formula  symmetry  theory  computed lowest direct band-to-band transition energy minus band gap in DD-RSH-CAM [eV]
scandium oxide (Sc₂O₃)  R3̄c  DD-RSH-CAM  0.17
orthorhombic LaScO₃  -  DD-RSH-CAM with spin-orbit coupling  0.00